Computed values

Crystal & Case & Functional & Remark & Result \\
\hline
a free-standing (001) film of 6 cation layers cut from tetragonal (P42/nmc) ZrO2 & indexed on a 3.6 × 3.6 × 5.2 Å cell, with 2 HF taken up on each face per 26 Å² cell & r2SCAN on r2SCAN+rVV10 geometries & not checked against measurements; the bare film is only metastable; it may have no barrier to the lower form; only metastable & ΔE_ads per HF vs. the bare slab (exothermic if negative) -1.617 eV \\
unsupported 6-cation-layer (001) slab cleaved from ferroelectric o-Hf0.5Zr0.5O2 (Pca21) & P ∥ c, alternating Hf/Zr planes, 1×2 cell, 3 adsorbed F⁻ (+ face) and 3 O → F (− face) per 53 Å² & HSE06 on r2SCAN+rVV10 geometries & not checked against measurements; includes the effect of the field from its faces' net charge; it may have no barrier to the lower form; rough, as the bare film leaves this phase; only metastable & energy change ΔE on adding charges to the faces of the bare film by uptake of HF and loss of H2O (per pair, negative when favoured) -1.961 eV \\